Relaxed structures from a DFT study of an As vacancy near the interface of Al2O3 on As-terminated GaAs(001)

They can include metastable forms and reference structures, such as a clean host or a free molecule. Learned potentials proposed many of the starting structures, and made any amorphous part.

A periodic cell (Al56As55Ga48H4O78, charge +1, net moment 2 μB), relaxed in HSE06:
241
Lattice="11.3358 0 0 0 11.3358 0 -0.0883 -0.3394 31.3893" pbc="T T T"
As 9.628 3.466 0.031
As 3.628 3.508 0.266
As 1.112 6.501 0.26
As 7.564 7.339 0.297
As 0.873 0.402 0.381
H 0.051 5.45 0.541
As 10.346 10.036 0.552
As 4.873 10.157 0.739
As 6.574 0.581 0.914
Ga 8.598 5.297 1.372
Ga 11.18 2.537 1.61
Ga 5.4 2.684 1.736
Ga 2.722 5.275 1.682
Ga 0.055 8.071 1.788
Ga 5.917 8.18 1.872
Ga 2.773 11.023 1.874
Ga 8.594 10.946 2.075
As 7.098 3.98 2.98
As 4.257 6.739 3.039
As 1.339 3.856 3.148
As 9.859 6.685 3.103
As 1.46 9.484 3.232
As 4.149 1.169 3.266
As 9.962 1.17 3.284
As 7.163 9.543 3.445
Ga 5.678 5.326 4.48
Ga 11.292 5.307 4.543
Ga 8.432 2.583 4.556
Ga 2.889 8.075 4.602
Ga 0.029 10.973 4.613
Ga 5.626 11.047 4.646
Ga 2.74 2.544 4.668
Ga 8.576 8.047 4.7
As 7.078 1.126 6.013
As 4.262 3.943 5.986
As 9.877 3.935 6.014
As 1.416 6.691 5.993
As 7.059 6.683 6.03
As 9.97 9.546 6.043
As 4.239 9.566 6.02
As 1.404 1.053 6.064
Ga 5.656 2.522 7.43
Ga 11.296 2.488 7.413
Ga 2.84 5.316 7.424
Ga 0.048 8.133 7.442
Ga 5.676 8.16 7.415
Ga 8.511 10.997 7.395
Ga 8.487 5.314 7.464
Ga 2.836 10.975 7.462
As 9.913 1.067 8.845
As 1.409 3.886 8.83
As 4.253 6.748 8.832
As 7.101 9.579 8.826
As 4.266 1.074 8.858
As 7.078 3.904 8.882
As 9.931 6.738 8.859
As 1.432 9.551 8.885
Ga 2.824 2.481 10.256
Ga 8.515 2.482 10.265
Ga 0.009 5.3 10.259
Ga 5.67 5.359 10.256
Ga 2.851 8.125 10.278
Ga 8.506 8.164 10.254
Ga -0.01 10.98 10.261
Ga 5.707 10.999 10.261
As 1.418 1.054 11.682
As 7.128 1.077 11.703
As 4.239 3.945 11.651
As 9.907 3.915 11.702
As 1.44 6.691 11.695
As 7.097 6.748 11.696
As 4.304 9.535 11.663
As 9.905 9.573 11.689
Ga 5.725 2.596 13.011
Ga -0.029 8.098 13.043
Ga 2.876 10.941 13.031
Ga -0.007 2.486 13.08
Ga 8.514 5.363 13.141
Ga 5.72 8.169 13.137
Ga 8.527 10.989 13.148
Ga 2.866 5.307 13.153
As 4.359 1.101 14.345
As 1.475 9.452 14.397
As 9.944 6.746 14.55
As 9.948 1.098 14.55
As 1.399 3.896 14.561
As 7.069 3.943 14.573
As 4.306 6.735 14.603
As 7.089 9.592 14.58
Ga 2.617 2.108 15.625
Ga 0.195 10.98 15.782
Ga 5.674 11.105 15.908
Ga 11.261 5.263 16.024
Ga 2.709 8.055 16.026
Ga 8.42 8.052 16.001
Ga 8.505 2.476 16.051
As 5.459 5.106 16.064
As 9.953 9.694 17.073
As 3.731 10.147 17.141
As 1.928 0.558 17.349
Ga 6.936 6.67 17.342
As 10.03 3.711 17.45
As 7.068 1.025 17.496
As 1.444 6.519 17.494
H 6.026 2.123 17.704
H 0.402 7.59 17.786
Al 8.612 5.237 18.69
Al 10.037 9.865 19.46
Al 4.242 10.26 19.521
O 9.698 6.131 19.737
Al 6.376 7.351 19.725
O 10.865 8.357 20.017
O 8.416 10.187 20.031
O 5.329 0.299 20.093
O 5.049 8.74 20.058
O 8.172 4.335 20.225
O 2.564 10.357 20.176
Al 7.265 0.114 20.35
O 2.71 1.974 20.273
O 2.235 7.553 20.277
O 5.444 3.25 20.427
Al 1.182 9.097 20.421
O 0.074 10.677 20.376
Al 1.474 0.576 20.508
O 5.084 6.25 20.495
O 8.223 1.607 20.589
Al 4.427 1.782 20.602
O 0.245 1.96 20.628
O 0.323 4.625 20.623
O 2.818 4.667 20.739
Al 1.526 5.923 20.659
Al 7.21 3.068 20.849
Al 3.934 7.57 20.754
O 7.712 7.776 20.817
Al 1.508 3.278 20.955
Al 9.874 4.77 20.973
Al 9.561 7.437 20.958
Al 4.548 4.694 21.164
Al 9.969 1.668 21.316
Al 7.818 9.184 21.958
O 9.683 3.268 22.1
O 7.216 10.885 22.135
O 9.71 6.07 22.209
O 9.563 8.915 22.175
O 1.035 9.076 22.193
O 1.766 0.624 22.331
O 4.388 1.69 22.363
O 1.321 6.353 22.443
Al 10.897 10.109 22.443
O 10.139 0.394 22.502
O 3.748 7.717 22.485
O 6.986 2.906 22.617
O 1.468 3.444 22.887
O 4.801 4.504 22.871
Al 2.039 7.891 23.012
O 4.142 10.249 22.953
Al 3.401 0.39 23.063
O 6.642 8.513 23.222
Al 4.901 8.808 23.318
Al 8.548 3.063 23.441
Al 5.427 2.605 23.467
Al 1.34 1.814 23.607
Al 1.287 5.076 23.67
Al 7.507 0.219 23.773
Al 9.51 5.937 23.934
O 8.63 1.541 24.237
O 11.178 10.327 24.226
O 6.004 0.929 24.372
O 8.463 4.51 24.385
O 2.741 1.149 24.523
O 8.73 7.398 24.483
Al 10.036 0.41 24.581
O -0.041 1.796 24.64
Al 4.569 5.048 24.605
O 11.086 5.372 24.647
O 2.729 5.613 24.576
O 8.641 10.41 24.582
O 2.027 8.466 24.674
Al 6.7 7.666 24.873
O 4.952 3.319 24.968
O 6.256 5.933 25.04
O 4.898 8.249 24.984
Al 9.095 8.886 25.372
Al 0.76 9.499 25.418
Al 3.444 9.018 25.833
Al 7.473 4.896 25.855
Al 5.599 0.37 26.014
O 4.237 10.605 25.955
Al 2.851 0.545 26.204
O 7.553 8.52 26.293
O 10.71 8.744 26.314
Al -0.026 1.979 26.428
Al 2.702 6.041 26.367
O 1.917 10.326 26.389
O 10.288 0.512 26.52
O 4.108 5.032 26.474
Al 10.812 5.117 26.489
O 8.978 5.613 26.611
Al 4.715 3.39 26.742
O 4.451 1.519 26.849
O 1.702 1.859 26.833
O 6.979 0.065 26.937
O 10.608 3.467 26.975
O 6.531 3.844 26.98
O 1.118 5.62 26.966
O 3.139 7.681 26.975
Al 7.702 8.394 28.017
Al 11.103 8.677 28.133
Al 10.32 0.305 28.292
O 3.755 3.154 28.427
Al 8.823 5.643 28.391
O 7.413 6.726 28.495
Al 1.728 2.357 28.574
O 9.394 8.6 28.64
Al 6.934 0.134 28.652
O 11.201 1.767 28.713
Al 6.797 3.573 28.749
O 10.54 5.506 28.664
O 1.03 7.617 28.701
O 0.192 10.336 28.669
Al 4.443 1.397 28.755
Al 2.952 7.703 28.77
O 8.464 4.019 28.886
Al 1.039 5.736 28.904
O 5.136 -0.24 28.999
O 6.228 1.929 29
O 8.793 0.004 29.124
O 2.661 0.886 29.072
Al 10.547 3.537 29.061
O 1.064 3.891 29.14
O 2.902 5.897 29.083
O 7.095 9.533 29.236
O 4.835 7.786 29.297
O 5.651 4.861 29.417
O 2.941 9.425 29.382
Al 3.893 4.489 29.639
Al 1.751 10.741 29.56
Al 6.1 6.57 29.75
Al 4.759 9.543 29.738
Al 8.783 9.723 29.978
H 6.862 0.41 30.848

A periodic cell (Al56As55Ga48H4O78, net moment 1 μB), relaxed in HSE06:
241
Lattice="11.3358 0 0 0 11.3358 0 -0.0883 -0.3394 31.3893" pbc="T T T"
As 9.63 3.473 0.036
As 3.632 3.524 0.262
As 1.119 6.515 0.26
As 7.557 7.335 0.3
As 0.87 0.4 0.379
H 0.055 5.462 0.525
As 10.339 10.035 0.549
As 4.868 10.156 0.735
As 6.567 0.583 0.915
Ga 8.592 5.297 1.381
Ga 11.176 2.537 1.618
Ga 5.392 2.687 1.741
Ga 2.718 5.28 1.687
Ga 0.05 8.07 1.795
Ga 5.91 8.178 1.874
Ga 2.767 11.021 1.878
Ga 8.587 10.946 2.075
As 7.091 3.978 2.99
As 4.251 6.74 3.049
As 9.854 6.686 3.112
As 1.335 3.857 3.154
As 1.452 9.485 3.241
As 4.142 1.168 3.27
As 9.956 1.168 3.289
As 7.156 9.543 3.447
Ga 5.671 5.326 4.494
Ga 8.426 2.579 4.571
Ga 11.286 5.304 4.556
Ga 2.882 8.075 4.617
Ga 0.02 10.973 4.627
Ga 2.733 2.541 4.679
Ga 8.567 8.048 4.712
Ga 5.62 11.045 4.657
As 7.07 1.123 6.027
As 4.254 3.941 5.998
As 9.871 3.932 6.027
As 1.409 6.689 6.007
As 7.052 6.682 6.042
As 4.233 9.564 6.034
As 1.396 1.052 6.077
As 9.958 9.549 6.056
Ga 5.647 2.52 7.448
Ga 11.288 2.483 7.437
Ga 2.832 5.311 7.446
Ga 5.669 8.157 7.438
Ga 8.501 10.995 7.424
Ga 8.479 5.312 7.483
Ga 0.036 8.134 7.458
Ga 2.827 10.971 7.482
As 4.257 1.071 8.873
As 9.904 1.065 8.872
As 1.402 3.88 8.85
As 7.069 3.9 8.897
As 4.247 6.743 8.852
As 9.921 6.741 8.871
As 1.421 9.547 8.9
As 7.09 9.575 8.853
Ga 2.815 2.47 10.284
Ga 8.503 2.485 10.299
Ga -0.001 5.305 10.277
Ga 5.665 5.352 10.285
Ga 2.839 8.12 10.302
Ga 8.5 8.16 10.289
Ga -0.02 10.969 10.294
Ga 5.69 10.996 10.293
As 1.408 1.046 11.709
As 7.118 1.069 11.727
As 4.231 3.936 11.674
As 9.891 3.939 11.716
As 1.433 6.683 11.716
As 7.086 6.744 11.726
As 4.276 9.536 11.688
As 9.898 9.563 11.724
Ga 5.712 2.585 13.046
Ga -0.035 2.491 13.082
Ga -0.033 8.079 13.086
Ga 2.846 10.921 13.088
Ga 2.857 5.295 13.183
Ga 8.509 5.377 13.2
Ga 5.703 8.176 13.159
Ga 8.515 10.986 13.195
As 4.352 1.081 14.38
As 1.444 9.43 14.464
As 9.974 1.092 14.551
As 1.391 3.87 14.574
As 7.071 3.923 14.605
As 4.297 6.727 14.625
As 9.941 6.759 14.617
As 7.093 9.547 14.604
Ga 2.589 2.068 15.654
Ga 0.1 10.889 15.885
Ga 5.693 11.071 15.923
Ga 11.252 5.227 16.044
Ga 8.51 2.42 16.078
As 5.48 5.119 16.087
Ga 2.702 8.027 16.073
Ga 8.533 8.168 16.133
As 3.729 10.126 17.149
As 9.545 10.166 17.138
Ga 6.976 6.706 17.316
As 1.907 0.518 17.371
As 7.022 1.033 17.538
As 10.019 3.684 17.472
As 1.412 6.487 17.542
H 5.92 2.11 17.68
H 0.367 7.558 17.792
Al 8.608 5.244 18.68
Al 10.022 9.85 19.417
Al 4.241 10.251 19.517
O 9.712 6.124 19.722
Al 6.398 7.333 19.711
O 10.873 8.352 19.999
O 5.31 0.291 20.096
O 5.067 8.742 20.063
O 8.398 10.143 20.128
O 8.171 4.343 20.222
O 2.561 10.355 20.173
Al 7.258 0.125 20.315
O 2.71 1.975 20.264
O 2.258 7.568 20.263
O 5.447 3.244 20.417
Al 1.183 9.092 20.41
O 0.059 10.665 20.413
Al 1.471 0.569 20.483
O 5.092 6.243 20.479
O 8.235 1.607 20.576
Al 4.425 1.78 20.587
O 0.248 1.954 20.614
O 0.331 4.616 20.603
Al 1.531 5.924 20.575
O 2.825 4.662 20.703
Al 3.952 7.567 20.741
Al 7.215 3.066 20.832
O 7.728 7.746 20.811
Al 1.514 3.277 20.929
Al 9.884 4.764 20.949
Al 9.573 7.432 20.947
Al 4.55 4.69 21.141
Al 9.972 1.664 21.299
Al 7.846 9.231 21.87
O 9.692 3.266 22.086
O 7.194 10.919 22.13
O 9.729 6.061 22.191
O 9.577 8.906 22.177
O 1.048 9.068 22.184
O 1.769 0.623 22.315
O 4.39 1.691 22.353
O 1.342 6.347 22.395
Al 10.909 10.115 22.397
O 10.134 0.402 22.502
O 3.772 7.713 22.474
O 6.989 2.912 22.604
O 1.48 3.443 22.863
O 4.799 4.504 22.852
Al 3.4 0.392 23.046
Al 2.057 7.881 22.982
O 4.127 10.244 22.979
O 6.669 8.534 23.189
Al 4.928 8.813 23.289
Al 8.553 3.066 23.422
Al 5.432 2.606 23.451
Al 1.346 1.817 23.58
Al 1.299 5.08 23.622
Al 7.507 0.227 23.758
Al 9.521 5.938 23.907
O 8.63 1.552 24.232
O 11.185 10.33 24.196
O 6.006 0.939 24.369
O 8.478 4.512 24.373
Al 10.041 0.414 24.536
O 2.743 1.156 24.509
O 8.74 7.39 24.473
O -0.035 1.803 24.613
Al 4.576 5.054 24.581
O 11.1 5.372 24.618
O 2.731 5.614 24.552
O 8.648 10.425 24.574
O 2.039 8.452 24.652
Al 6.725 7.674 24.832
O 4.963 3.329 24.954
O 6.268 5.94 25.018
O 4.921 8.255 24.96
Al 9.109 8.894 25.338
Al 0.772 9.497 25.377
Al 7.485 4.905 25.836
Al 3.461 9.015 25.797
Al 5.603 0.374 26.003
O 4.242 10.605 25.96
Al 2.853 0.542 26.185
Al 2.701 6.05 26.336
O 7.57 8.525 26.271
O 10.723 8.748 26.287
Al -0.019 1.985 26.391
Al 10.825 5.111 26.446
O 1.917 10.326 26.36
O 10.298 0.526 26.509
O 4.107 5.04 26.455
O 8.998 5.611 26.603
Al 4.721 3.4 26.725
O 4.454 1.526 26.837
O 1.701 1.853 26.827
O 6.979 0.07 26.932
O 10.63 3.471 26.962
O 6.539 3.859 26.967
O 1.117 5.631 26.951
O 3.149 7.685 26.953
Al 7.72 8.403 27.993
Al 11.117 8.693 28.101
Al 10.33 0.323 28.276
O 3.771 3.164 28.415
Al 8.839 5.645 28.381
O 7.433 6.736 28.488
Al 6.941 0.141 28.644
Al 1.718 2.355 28.565
O 9.411 8.613 28.619
Al 4.449 1.407 28.739
O 11.204 1.778 28.732
Al 6.802 3.582 28.734
O 10.547 5.504 28.691
O 1.037 7.626 28.68
Al 2.959 7.71 28.746
O 0.2 10.349 28.656
O 8.471 4.021 28.878
Al 1.044 5.745 28.886
O 5.143 -0.231 29
O 6.236 1.937 28.989
O 8.803 0.018 29.112
O 2.666 0.896 29.07
Al 10.559 3.55 29.069
O 1.079 3.899 29.133
O 2.906 5.908 29.074
O 7.113 9.539 29.22
O 4.844 7.797 29.282
O 5.659 4.873 29.403
O 2.944 9.431 29.369
Al 3.9 4.499 29.625
Al 1.754 10.749 29.553
Al 6.112 6.581 29.735
Al 4.757 9.55 29.73
Al 8.801 9.735 29.954
H 6.86 0.411 30.85

A periodic cell (Al56As55Ga48H4O78, charge -1), relaxed in HSE06:
241
Lattice="11.3358 0 0 0 11.3358 0 -0.0883 -0.3394 31.3893" pbc="T T T"
As 9.577 3.45 0.18
As 3.63 3.546 0.264
As 1.143 6.544 0.29
As 7.544 7.341 0.32
As 0.86 0.402 0.389
H 0.076 5.49 0.54
As 10.322 10.038 0.548
As 4.857 10.156 0.73
As 6.555 0.586 0.922
Ga 8.562 5.326 1.455
Ga 11.186 2.521 1.695
Ga 5.38 2.695 1.748
Ga 2.724 5.287 1.709
Ga 0.045 8.078 1.819
Ga 5.896 8.184 1.887
Ga 2.76 11.02 1.888
Ga 8.577 10.945 2.083
As 7.073 3.973 3.028
As 4.25 6.741 3.077
As 9.854 6.698 3.149
As 1.348 3.861 3.185
As 9.945 1.146 3.328
As 4.138 1.167 3.281
As 1.448 9.489 3.263
As 7.148 9.543 3.461
Ga 5.66 5.323 4.53
Ga 8.42 2.572 4.602
Ga 11.285 5.3 4.587
Ga 2.876 8.073 4.641
Ga 2.735 2.533 4.707
Ga 8.556 8.054 4.74
Ga 0.016 10.961 4.663
Ga 5.615 11.043 4.676
As 4.25 3.933 6.026
As 1.409 6.683 6.032
As 1.395 1.044 6.101
As 7.066 1.113 6.052
As 9.872 3.921 6.052
As 7.049 6.678 6.067
As 9.953 9.54 6.087
As 4.233 9.558 6.055
Ga 5.646 2.512 7.478
Ga 11.29 2.472 7.47
Ga 2.83 5.301 7.479
Ga 8.478 5.304 7.507
Ga 0.031 8.121 7.488
Ga 5.666 8.15 7.468
Ga 2.826 10.963 7.508
Ga 8.498 10.986 7.459
As 4.258 1.059 8.893
As 9.906 1.05 8.9
As 1.405 3.866 8.88
As 7.073 3.891 8.917
As 4.249 6.731 8.879
As 9.917 6.726 8.894
As 1.421 9.535 8.919
As 7.09 9.562 8.882
Ga 2.825 2.455 10.32
Ga 8.505 2.475 10.326
Ga -0.005 5.29 10.304
Ga 5.673 5.339 10.318
Ga 2.836 8.11 10.328
Ga 8.498 8.14 10.326
Ga -0.019 10.946 10.329
Ga 5.688 10.986 10.322
As 1.415 1.025 11.732
As 7.119 1.059 11.743
As 4.25 3.916 11.701
As 9.889 3.927 11.739
As 1.43 6.668 11.728
As 4.277 9.521 11.706
As 7.089 6.724 11.764
As 9.906 9.532 11.754
Ga -0.03 2.476 13.101
Ga 5.736 2.572 13.096
Ga -0.035 8.035 13.136
Ga 2.85 10.898 13.123
Ga 2.866 5.289 13.191
Ga 5.695 8.162 13.194
Ga 8.51 10.963 13.207
Ga 8.514 5.355 13.253
As 4.359 1.063 14.406
As 9.97 1.072 14.547
As 1.451 9.396 14.493
As 1.405 3.861 14.571
As 4.291 6.7 14.642
As 7.105 9.527 14.616
As 7.088 3.904 14.667
As 9.944 6.722 14.678
Ga 2.588 2.064 15.665
Ga 0.095 10.88 15.883
Ga 5.703 11.038 15.943
Ga 8.583 2.409 16.147
As 5.491 5.121 16.12
Ga 11.243 5.135 16.092
Ga 2.722 7.997 16.114
Ga 8.479 8.118 16.198
As 9.536 10.147 17.114
As 3.731 10.107 17.155
As 1.887 0.519 17.372
Ga 6.993 6.621 17.395
As 7.037 1.005 17.553
As 10.187 3.517 17.561
As 1.392 6.453 17.573
H 5.939 2.086 17.707
H 0.34 7.52 17.793
Al 8.642 5.18 18.558
Al 10.019 9.854 19.386
Al 4.234 10.26 19.515
O 9.723 6.1 19.646
Al 6.367 7.381 19.632
O 10.868 8.352 19.963
O 5.294 0.307 20.081
O 5.057 8.786 20.116
O 8.405 10.149 20.111
O 2.708 1.978 20.239
O 8.206 4.303 20.167
O 2.269 7.592 20.232
O 2.552 10.362 20.157
Al 7.251 0.125 20.269
O 5.447 3.257 20.403
Al 1.18 9.093 20.378
O 0.054 10.66 20.392
Al 1.473 0.564 20.461
Al 1.532 5.927 20.458
O 5.084 6.262 20.469
O 8.226 1.598 20.581
Al 4.422 1.796 20.564
O 0.253 1.941 20.63
O 0.336 4.607 20.567
O 2.828 4.662 20.655
Al 3.952 7.579 20.735
Al 7.22 3.073 20.802
O 7.71 7.746 20.756
Al 1.517 3.28 20.887
Al 9.881 4.749 20.872
Al 9.543 7.407 20.858
Al 4.547 4.709 21.111
Al 9.964 1.657 21.286
Al 7.835 9.218 21.82
O 9.702 3.262 22.072
O 9.698 6.051 22.115
O 9.559 8.874 22.136
O 7.167 10.901 22.096
O 1.042 9.065 22.154
O 1.802 0.604 22.29
O 4.394 1.705 22.335
O 1.354 6.347 22.321
Al 10.882 10.075 22.346
O 10.113 0.364 22.468
O 3.764 7.71 22.47
O 6.987 2.948 22.584
O 1.499 3.442 22.825
O 4.779 4.509 22.837
Al 2.045 7.874 22.942
Al 3.426 0.398 23.036
O 4.129 10.24 23.017
O 6.67 8.516 23.171
Al 4.932 8.8 23.269
Al 5.426 2.647 23.421
Al 8.555 3.078 23.396
Al 1.369 1.812 23.517
Al 1.312 5.088 23.539
Al 7.477 0.225 23.715
Al 9.515 5.956 23.822
O 8.618 1.546 24.18
O 11.124 10.257 24.163
O 5.988 0.945 24.347
Al 10.016 0.382 24.445
O 8.502 4.526 24.362
O 2.75 1.175 24.492
O -0.027 1.721 24.513
O 11.111 5.416 24.515
O 2.71 5.61 24.53
O 8.748 7.386 24.456
O 8.61 10.424 24.548
Al 4.572 5.067 24.568
O 2.025 8.431 24.623
Al 6.73 7.677 24.816
O 4.992 3.349 24.947
O 4.92 8.248 24.949
O 6.282 5.943 25.016
Al 9.116 8.902 25.305
Al 0.755 9.475 25.341
Al 7.516 4.921 25.828
Al 3.449 9.01 25.763
Al 5.584 0.379 25.978
O 4.227 10.601 25.962
Al 2.835 0.537 26.161
Al -0.033 1.968 26.261
Al 10.832 5.08 26.291
Al 2.664 6.05 26.311
O 7.583 8.517 26.26
O 10.716 8.751 26.283
O 1.896 10.321 26.313
O 4.085 5.051 26.433
O 10.288 0.531 26.485
O 9.045 5.611 26.623
Al 4.734 3.42 26.716
O 10.652 3.459 26.728
O 4.432 1.533 26.814
O 1.647 1.808 26.83
O 6.953 0.073 26.917
O 1.062 5.645 26.94
O 3.119 7.687 26.933
O 6.558 3.889 26.97
Al 7.735 8.396 27.982
Al 11.114 8.727 28.086
Al 10.297 0.372 28.252
O 3.842 3.193 28.397
Al 8.869 5.611 28.396
O 7.466 6.728 28.5
Al 6.917 0.154 28.626
Al 1.579 2.321 28.558
O 9.415 8.639 28.617
O 0.188 10.394 28.645
Al 4.427 1.431 28.715
Al 6.799 3.587 28.735
O 1.011 7.633 28.674
Al 2.936 7.712 28.727
O 11.106 1.842 28.794
O 8.476 3.996 28.921
O 10.53 5.457 28.885
Al 1.014 5.738 28.865
O 5.117 -0.215 29
O 6.235 1.937 28.977
O 8.778 0.038 29.098
O 2.627 0.931 29.073
O 2.88 5.907 29.051
O 1.073 3.891 29.176
O 7.103 9.536 29.203
O 4.835 7.798 29.273
Al 10.534 3.586 29.353
O 5.665 4.891 29.413
O 2.928 9.438 29.356
Al 3.899 4.511 29.608
Al 1.743 10.762 29.553
Al 6.122 6.593 29.732
Al 4.745 9.555 29.715
Al 8.791 9.759 29.936
H 6.844 0.414 30.856

A periodic cell (Al56As55Ga48H4O78, charge -2, net moment 1 μB), relaxed in HSE06:
241
Lattice="11.3358 0 0 0 11.3358 0 -0.0883 -0.3394 31.3893" pbc="T T T"
As 9.641 3.47 0.049
As 3.647 3.547 0.258
As 1.151 6.533 0.274
As 7.548 7.309 0.304
As 0.871 0.377 0.385
H 0.083 5.475 0.501
As 10.332 10.015 0.543
As 4.871 10.131 0.736
As 6.566 0.565 0.928
Ga 8.592 5.278 1.394
Ga 11.179 2.517 1.629
Ga 5.392 2.677 1.745
Ga 2.722 5.272 1.708
Ga 0.055 8.052 1.815
Ga 5.914 8.152 1.884
Ga 2.771 10.996 1.885
Ga 8.59 10.923 2.086
As 7.101 3.948 3.008
As 4.263 6.716 3.077
As 9.861 6.66 3.128
As 1.345 3.83 3.17
As 4.15 1.144 3.278
As 9.966 1.139 3.304
As 1.462 9.463 3.259
As 7.165 9.512 3.461
Ga 5.684 5.292 4.52
Ga 8.437 2.547 4.597
Ga 11.294 5.274 4.581
Ga 2.891 8.05 4.645
Ga 2.745 2.511 4.701
Ga 8.579 8.016 4.736
Ga 0.032 10.946 4.653
Ga 5.629 11.015 4.678
As 4.273 3.901 6.021
As 1.423 6.653 6.031
As 1.416 1.015 6.101
As 7.086 1.084 6.051
As 9.886 3.894 6.056
As 7.075 6.636 6.066
As 4.25 9.529 6.063
As 9.977 9.511 6.078
Ga 11.308 2.442 7.472
Ga 5.665 2.476 7.487
Ga 2.853 5.272 7.476
Ga 8.492 5.263 7.532
Ga 0.054 8.095 7.497
Ga 5.693 8.109 7.465
Ga 2.844 10.934 7.527
Ga 8.519 10.951 7.458
As 4.283 1.027 8.914
As 9.931 1.012 8.899
As 1.432 3.833 8.874
As 7.091 3.836 8.947
As 4.283 6.69 8.877
As 9.937 6.7 8.906
As 1.446 9.498 8.941
As 7.113 9.521 8.877
Ga 2.842 2.429 10.341
Ga 0.026 5.256 10.304
Ga 5.68 5.287 10.344
Ga 2.895 8.076 10.342
Ga 8.517 8.115 10.349
Ga 0 10.921 10.35
Ga 5.719 10.935 10.335
Ga 8.532 2.406 10.362
As 1.437 0.993 11.747
As 4.254 3.879 11.747
As 9.936 3.877 11.731
As 1.479 6.629 11.716
As 4.314 9.496 11.74
As 7.171 0.946 11.784
As 7.101 6.687 11.769
As 9.918 9.515 11.782
Ga 0.009 2.446 13.138
Ga 5.742 2.449 13.076
Ga 0.025 8.021 13.098
Ga 8.565 5.317 13.217
Ga 5.73 8.125 13.233
Ga 2.883 10.893 13.162
Ga 2.82 5.237 13.259
Ga 8.534 10.862 13.364
As 4.364 1.019 14.453
As 1.448 9.405 14.497
As 10.01 1.067 14.613
As 1.434 3.745 14.645
As 7.174 3.786 14.573
As 10.035 6.68 14.6
As 4.251 6.735 14.667
As 7.159 9.334 14.795
Ga 5.368 4.871 15.761
Ga 0.18 10.919 15.931
Ga 2.96 2.311 15.989
Ga 5.718 10.967 15.957
Ga 11.284 5.105 16.084
Ga 2.683 8.029 16.145
Ga 8.572 2.402 16.164
Ga 8.768 7.946 16.382
As 9.614 10.143 17.127
As 3.731 10.099 17.221
As 1.939 0.524 17.385
As 7.061 0.957 17.534
As 4.181 3.812 17.499
As 9.777 3.913 17.608
As 1.354 6.488 17.592
H 5.953 2.06 17.673
H 0.268 7.545 17.731
Al 8.553 6.046 18.089
Al 10.02 9.88 19.423
O 9.575 6.232 19.638
Al 4.209 10.32 19.602
Al 7.016 6.281 20.039
O 10.935 8.384 19.987
O 5.276 0.402 20.053
O 8.366 10.166 20.098
Al 7.22 0.186 20.241
O 2.514 10.482 20.196
O 2.649 2.062 20.278
O 2.363 7.646 20.266
Al 1.415 0.654 20.413
O 4.996 9.014 20.397
Al 1.237 9.148 20.404
O 0.011 10.721 20.427
O 8.162 1.729 20.516
O 0.186 2.027 20.547
O 5.396 3.268 20.49
O 0.271 4.721 20.534
Al 1.521 6.021 20.487
O 5.202 6.189 20.534
Al 4.363 1.833 20.576
O 2.773 4.73 20.694
Al 4.122 7.594 20.72
O 7.808 4.742 20.765
Al 9.763 4.869 20.809
Al 7.14 3.167 20.926
Al 1.436 3.371 20.87
O 7.79 7.658 20.922
Al 9.627 7.504 20.955
Al 9.915 1.74 21.232
Al 4.479 4.699 21.157
Al 7.803 9.248 21.772
O 9.611 3.332 22.002
O 9.84 6.124 22.134
O 9.575 9.007 22.132
O 7.17 10.97 22.076
O 1.061 9.136 22.17
O 1.671 0.674 22.289
O 1.339 6.416 22.344
Al 10.913 10.214 22.328
O 4.332 1.632 22.351
O 10.088 0.496 22.47
O 3.812 7.648 22.476
O 6.93 2.833 22.672
O 1.417 3.498 22.812
O 4.725 4.463 22.864
Al 2.095 7.931 22.91
Al 3.281 0.377 23.018
O 6.661 8.616 23.18
Al 4.911 8.841 23.21
O 3.895 10.183 23.197
Al 8.523 3.098 23.387
Al 1.299 1.884 23.538
Al 5.363 2.549 23.466
Al 1.276 5.141 23.541
Al 7.489 0.266 23.704
Al 9.52 5.974 23.818
O 11.171 10.402 24.146
O 8.605 1.599 24.238
O 8.478 4.557 24.334
O 5.973 0.902 24.375
O 8.732 7.407 24.427
Al 10.014 0.465 24.485
O 2.685 1.2 24.488
O 2.696 5.6 24.531
O -0.069 1.868 24.593
Al 4.539 5.046 24.559
O 11.085 5.399 24.567
O 2.002 8.422 24.62
O 8.633 10.475 24.552
Al 6.687 7.709 24.788
O 4.917 8.281 24.919
O 4.937 3.323 24.961
O 6.249 5.96 24.993
Al 9.087 8.925 25.269
Al 0.751 9.513 25.289
Al 3.448 9.031 25.71
Al 7.483 4.944 25.796
Al 5.586 0.36 26.009
O 4.212 10.611 26.03
Al 2.822 0.551 26.151
O 7.565 8.539 26.235
O 10.704 8.784 26.229
Al 2.667 6.076 26.286
O 1.869 10.349 26.292
Al -0.029 2.019 26.358
O 4.071 5.055 26.444
Al 10.813 5.119 26.353
O 10.284 0.578 26.51
O 9.009 5.622 26.598
Al 4.706 3.42 26.715
O 4.447 1.542 26.837
O 1.681 1.862 26.83
O 6.961 0.068 26.948
O 6.535 3.899 26.947
O 1.076 5.667 26.928
O 3.133 7.709 26.909
O 10.645 3.506 26.963
Al 7.728 8.43 27.955
Al 11.122 8.736 28.031
Al 10.328 0.368 28.265
O 3.766 3.184 28.413
Al 8.848 5.657 28.373
O 7.45 6.766 28.481
Al 1.7 2.371 28.561
O 1.022 7.659 28.645
O 9.423 8.648 28.578
O 0.197 10.383 28.636
Al 6.936 0.162 28.653
Al 4.441 1.425 28.723
Al 6.795 3.608 28.706
Al 2.948 7.735 28.696
O 11.196 1.812 28.768
O 10.534 5.521 28.779
Al 1.026 5.774 28.848
O 8.463 4.038 28.879
O 5.143 -0.205 29.036
O 6.232 1.963 28.981
O 8.807 0.05 29.115
O 2.656 0.919 29.078
Al 10.565 3.587 29.082
O 1.088 3.929 29.125
O 2.889 5.939 29.056
O 7.129 9.551 29.208
O 4.845 7.818 29.257
O 5.648 4.902 29.379
O 2.937 9.449 29.352
Al 1.746 10.767 29.539
Al 3.887 4.531 29.604
Al 6.116 6.604 29.711
Al 4.743 9.563 29.721
Al 8.82 9.754 29.919
H 6.875 0.385 30.866
